1. ordered Mg0.25Zn0.75O in I222, with -1.5% equibiaxial strain applied parallel to (100): PBE cell parameter a 4.545 angstrom, lattice parameter b 4.713 angstrom, c 9.087 angstrom
2. Ti2PBr in P-6m2, S substituting for Br, 11.1% S: PBE cell parameter a 3.359 angstrom, c 6.864 angstrom, doped-site bond distance d_avg, averaged over the 6 nearest neighbours 2.626 angstrom, volume change per atom -1.516 %